Simulation summary

Hg2Zn4S3Te3 (P3m1); r2SCAN meta-GGA; density 6.062 g/cm³; mean distance to the nearest neighbour 2.496 Å; lattice constant a 4.176 Å; lattice constant c 20.71 Å; mean distance from the Hg site to its 4 nearest neighbours 2.671 Å
rhombohedral Ta3C2 (R-3c); r2SCAN meta-GGA; density 14.72 g/cm³; mean distance to the nearest neighbour 2.161 Å; lattice constant a 5.448 Å; lattice constant c 14.92 Å; mean distance from the Ta site to its 4 nearest neighbours 2.196 Å
hexagonal Y3Pt2NiGa3 (P-62m); r2SCAN meta-GGA; density 8.996 g/cm³; mean distance to the nearest neighbour 2.723 Å; lattice constant a 7.224 Å; lattice constant c 3.777 Å; mean distance from the Y site to its 13 nearest neighbours 3.167 Å
monoclinic Sr5CaAg4Hg2 (C2/m); r2SCAN meta-GGA; density 6.180 g/cm³; mean distance to the nearest neighbour 3.303 Å; lattice constant a 10.96 Å; lattice constant b 7.737 Å; lattice constant c 8.756 Å; β of the conventional cell 108.5 °